Q: What does DFT (PBEsol) give for the band of the bend of OH bonded to Hf and Si (the lower in wavenumber of 2 such; one mode per cell) at the reacting site before the step Hf-O-H* + SiH(NMe2)3 → Hf-O-SiH(NMe2)2* + HNMe2 (earlier: HfCl4 binds at O-H and loses Cl as HCl, then H2O replaces the grafted group's Cl with OH, releasing HCl (three times)) on α-cristobalite SiO₂(101) slab bearing 4.9 single silanols (≡Si-OH) per square nanometer of surface (1.6 nm² supercell) (remark: not checked against measurements; less sure, as it couples to atoms that were held; rough, from few k-points)?
A: The IR band intensity per simulation cell (sum over both field directions parallel to the surface) is 110 km/mol.